crystal & symmetry & theory & remark & directional harmonic mean hole mass ⟨1/mh*⟩⁻¹ [m₀] \\
\hline
ScYAlN₃ & P3̄m1 & r2SCAN+SOC & - & 0.452 \\
ordered RbK₀.₅Na₀.₅PtC₂ & Cm & r2SCAN+D3(BJ) & doubtful & 0.486 \\
CsKTe & F4̄3m & PBEsol & doubtful & 1.943 \\
Rb₂AgNbO₄ & I4̄ & r2SCAN & doubtful & 3.664 \\